Calculated properties

tetragonal TaMo₃ (P4/nmm), point defect W_Ta, 1 in 8
functional: PBEsol+DMFT
largest local d moment surviving at long times in the paramagnet: 0.088 μB
largest instantaneous d-shell magnetic moment: 1.754 μB

NbNi (P4/nmm)
functional: vdW-DF2
density of states within about 0.4 eV of the Fermi energy: 0.831 states/eV per atom

CsGaSe2 (C2), neutral Ga vacancy (site 2 of 2), 32-atom cell
functional: DD-PBE0
calculated maximum gap around the Fermi energy: 2.018 eV
total spin magnetic moment of the cell: 1 μB
maximum atom-resolved spin moment: 0.195 μB

tetragonal MgZnSe₂ (I4̄2d), (110) slab, 8.2 Å film
functional: LDA
remark: doubtful: it includes the strain energy of another functional's geometry
surface energy per unit area: 0.53 J/m²

monoclinic Sr₂InTaO₆ (C2/m), neutral point defect V_Sr, 30-atom cell
functional: PBEsol
total spin magnetic moment of the cell: 2 μB
maximum atom-resolved spin moment: 0.196 μB

Ge₂S₃Te, sheet
functional: HSE06
calculated bandgap: 0.00 eV

tetragonal Fe₇PtNi₆ (P4/mmm), point defect Mn_Fe (site 1 of 4), 14.3% Mn
functional: PBEsol
density of states within about 0.4 eV of the Fermi energy: 0.911 states/eV per atom
spin polarization P close to the Fermi level: -17.12 %
total spin magnetic moment of the cell: 21.22 μB
maximum atom-resolved spin moment: 2.650 μB

trigonal CoSeS (P3m1), sheet, 3 layers
functional: LDA
calculated bandgap: 0.00 eV

hexagonal MgAuIn (P6̄2m), neutral point defect V_Au (next to 3 In and 6 Mg), 27-atom cell, from the pure elements
functional: SCAN+rVV10
remark: doubtful: it includes the strain energy of another functional's geometry
formation enthalpy: 1.88 eV

Sc2GaAl2N5 (R3m), neutral N vacancy (site 4 of 5), 40-atom cell
functional: r²SCAN
calculated maximum gap around the Fermi energy: 0.987 eV
calculated ε(lowest unoccupied) − ε(highest occupied): 0.000 eV

monoclinic Ba₂NbN₃ (C2/c)
functional: DD-PBE0
calculated maximum gap around the Fermi energy: 3.102 eV
calculated ε(lowest unoccupied) − ε(highest occupied): 3.102 eV

rhombohedral BaAgZn₂ (R3m), (112̄0) slab, 6.7 Å film
functional: PBEsol
work function Φ: 2.48 eV